Calculated properties

GGA-PBE run on ordered NiGe0.25Si0.75 in Pm finished: volume = 13 Å³ per atom
PBE+D3(BJ) run on Ti3VS5Se3 in P3m1 finished: volume = 19 Å³ per atom
LDA run on ordered Ta0.5Nb0.5P in C2/m finished: volume = 16 Å³ per atom
PET-OMat-S (machine-learned potential) run on ordered Cd0.5Zn0.5Se in P-4m2 finished: volume = 27 Å³ per atom